First-principles data

β-Si3N4(0001) with 6.0 NH2 and 6.0 NH per nm², band of the Si-N stretch of NH2 bonded to Si (one mode per cell) at the reacting site before the step N-Hf(NH2)(NMe2)2* + NH3 → N-Hf(NH2)2(NMe2)* + HNMe2 (earlier: Hf(NMe2)4 binds at N-H and loses NMe2 as HNMe2, then NH3 replaces the grafted group's NMe2 with NH2, releasing HNMe2), 1.5 nm² cell
functional: GGA-PBEsol
remark: such values missed their lab check in r2SCAN+rVV10
harmonic wavenumber: 858 cm-1

3C-carborundum, I(C), defect charge +1, concentration 1e20 cm⁻³, carrier-phonon scattering not included
functional: HSE06 (partly with r²SCAN force constants) + T-matrix and Boltzmann transport
remark: the same calculation in r2SCAN missed its lab check on dopants that give free carriers; from a small supercell, whose images affect the defect strongly
mean phonon-defect scattering rate from the mass change alone (2 THz): 1.5 ns⁻¹
mean phonon-defect scattering rate from the mass change alone (3 THz): 13 ns⁻¹
mean phonon-defect scattering rate from the mass change alone (4 THz): 110 ns⁻¹
mean phonon-defect scattering rate from the mass change alone (6 THz): 270 ns⁻¹
mean phonon-defect scattering rate from the mass change alone (8 THz): 80 ns⁻¹
mean phonon-defect scattering rate from the mass change alone (12 THz): 73 ns⁻¹

interstitial O in amorphous In-Ga oxide (In:Ga = 3:1), at a site where it rests at charge 0 as a peroxide ion, with O bonded to Ga at 2.07 Å, In at 2.25 Å, In at 2.61 Å, and O bonded to In at 2.05 Å, In at 2.19 Å
functional: HSE06 hybrid DFT
remark: a learned potential made the glass; not checked against measurements, and a related check on crystals missed; a single hole may be bound too weakly; one site in one model; includes a lasting rearrangement of the glass; a lower form of another sort isn't counted
transition level below conduction band (-1/-2): 0.82 eV
transition level above valence band (-1/-2): 1.44 eV

clean GaAs(110), reaction Sb (adatom) + As (top layer) → Sb (top layer) + As (adatom) (incorporation of an adatom), 1.35 nm² cell
functional: r²SCAN+rVV10
remark: not checked against measurements
incorporation energy (negative if favourable): 0.44 eV

elemental silicon, Si(i), μ_tot(q = +1) = 1 μB, μ_tot(q = 0) = 0 μB, q = 0 in a metastable atomic configuration
functional: r²SCAN + one-dimensional multiphonon theory with HSE06 coupling
remark: one charge is never the lowest (negative U); one vibration describes it poorly; from an extrapolated curve; such values missed their lab check badly, and real capture can be far faster
direct multiphonon capture cross-section at 300 K (hole capture at charge 0): 6e-15 cm²

monoclinic hafnium(IV) oxide (P21/c), W(Hf)-Si(Hf) associate, μ_tot(q = -1) = 1 μB, μ_tot(q = -2) = 2 μB, q = -2 in a metastable atomic configuration
functional: HSE06 hybrid DFT
remark: may be a broken-symmetry spin state; the host also self-traps holes; such values missed their lab check
emission width at 0 K (hole capture at charge -2): 0.58 eV

hafnium(IV) carbide (Fm-3m), Ag in solid solution, chemical-potential range limited by precipitation of the pure elements or by vacancies forming spontaneously, without other compounds as competing phases
functional: RPBE on r²SCAN geometries
remark: the same calculation in r2SCAN missed its lab check; this route is in doubt
equilibrium activation energy of diffusion by Hf vacancies, from its most stable site (Hf-rich): 13.11 eV
equilibrium activation energy of diffusion by Hf vacancies, from its most stable site (C-rich): 9.75 eV

Rh(cyclo[CH2CHCHCHCHCH])(MeCp) adsorbed on Rh(100)
functional: RPBE//rev-vdW-DF2
remark: the same calculation in rev-vdW-DF2 missed its lab check; a bond is so stretched that an adsorbate may be little more than its pieces
formation energy (against Rh(s), CH4(g) and H2(g)): 13.37 eV

Si on Hf's site near the interface of monoclinic HfO2(001) on amorphous SiO2, 3.9 Å from interface 1 on the m-HfO2 side, 7-fold O-coordinated site
functional: TASK
remark: one site in one model; the same calculation in HSE06 missed its lab check
transition level above valence band of monoclinic HfO2 (0/-2): 4.83 eV

the product complex of the gas-phase ligand exchange AlF3 + Al(N(CH3)2)3 → Al(N(CH3)2)F2 + Al(N(CH3)2)2F, singlet
functional: ωB97X-D3(BJ)
Al-F distance (bond that the reaction forms): 1.67 Å
Al-F Mayer bond order (bond that the reaction forms): 1.10

magnesium monoxide, Na(Mg)-B(Mg) associate, ground-state structure at each charge state q
functional: HSE06 hybrid DFT
remark: not checked against measurements
transition level above valence band (+1/0): 0.31 eV
pressure coefficient of the transition level's height above the valence band (+1/0): -15 meV/GPa
pressure coefficient of the transition level's depth below the conduction band (+1/0): 80 meV/GPa

a shorted capacitor of polar (Pca21) Hf0.5Zr0.5O2 (111) between Ru(0001) electrodes, 6 cation planes thick, ordered alloy, hcp Ru strained to fit the film, abrupt single-domain model, polarization counted from cubic fluorite, with Nb in place of the metal of the electrode's first plane at its top interface, polarized toward the top interface, at the interface that the polarization points toward
functional: r²SCAN+rVV10
remark: not checked against measurements; the film became distorted at an interface
areal density of contacts from the film's O to the electrode's Nb: 17.7 per nm²
shortest length of contacts from the film's O to the electrode's Nb: 2.13 Å
mean length of contacts from the film's O to the electrode's Nb: 2.28 Å
areal density of contacts from the film's Zr to the electrode's Nb: 19.9 per nm²
shortest length of contacts from the film's Zr to the electrode's Nb: 2.94 Å
mean length of contacts from the film's Zr to the electrode's Nb: 3.40 Å